DFT results

orthorhombic FrLuHgS₃ in Cmcm
functional: HSE
calculated minimum direct band gap: 2.91 eV
calculated band gap with SOC: 2.89 eV
calculated minimum vertical band gap in the presence of SOC: 2.89 eV

triclinic Mn₂SnV₃(PO₄)₆ in P1
functional: HSE
calculated minimum direct band gap: 1.68 eV
calculated band gap with SOC: 1.68 eV